| formula | space group | system | theory | result |
|---|---|---|---|---|
| KNa2SbCl6 | R3, no. 146 | neutral missing chlorine atom (v_{Cl}) (4-fold site), 30-atom supercell, referenced to the pure elements | PET-OMat-S (machine-learned potential) | formation enthalpy 2.89 eV |
| HfNb2VN4 | P3m1 | - | HSE | electronic density of states near the Fermi level (within about 0.4 eV) 0.209 states/eV per atom |